* Ge₄S₂SeTe in Pm, No. 6, [100] axis strained uniaxially by -1%: HSE06@PBE theoretical lowest direct band-gap energy E_dir 1.145 eV